formula	symmetry	system	method	largest atomic spin magnetic moment [Bohr magnetons]	measured
CdCl2-type CoCl₂	-	under uniaxial strain of +1.6% in the [112̄0] direction	HSE	2.688	unstrained CoCl2 (rhombohedral, R-3m): ordered moment = 3.1 μB (for Co, neutron diffraction)
orthorhombic thallium cobalt aluminum fluoride Tl₂CoAlF₇	Imma	-	r²SCAN	2.780	-